crystal & symmetry & case & method & first structural phase transition temperature (change in average-structure symmetry, MD with a DFT-corrected MLIP) [K] \\
\hline
BeV2O6 & P4_32_12, #96 & - & PET-MAD corrected by r2SCAN, by heating in classical dynamics & 75 \\
TbBO3 & R-3c & temperature: 1200 & PET-OMat corrected by r2SCAN, by heating in classical dynamics & 600 \\
berlinite (AlPO4) & P3121 & - & PET-MAD corrected by r2SCAN, by heating in classical dynamics & 712 \\
ZnBeSi2O6 & C2, #5 & temperature: 1200 & PET-MAD corrected by r2SCAN, by heating in classical dynamics & 112 \\
LiGaSi2O6 & Pma2 & temperature: 1200 & PET-MAD corrected by r2SCAN, by heating in classical dynamics & 188 \\
LaTaO4 & Cmc21 & temperature: 1200 & PET-MAD corrected by r2SCAN, by heating in classical dynamics & 450 \\
monoclinic double perovskite Sr2InNbO6 & - & - & PET-MAD corrected by r2SCAN, by heating in classical dynamics & 712 \\
CsUTaO6 & Imma & temperature: 1200 & PET-OMat corrected by r2SCAN, by heating in classical dynamics & 188 \\